Computed values

Compound; Symmetry; System; Functional; Remark; Result
Bi2In2SO5; P1; -; rev-vdW-DF2; doubtful: it includes the strain energy of another functional's geometry; formation energy -1.29 eV per atom
YPtAuAg; I-4m2; uniaxial [001] strain of +1%; r2SCAN+rVV10; -; "density of states within about 0.2 eV of the Fermi level 0.360 states/eV per atom; mean Fermi velocity 5.883 10⁵ m/s; energy relative to the unstrained cell 0.547 meV/atom; uniaxial stress, positive in tension 1.011 GPa"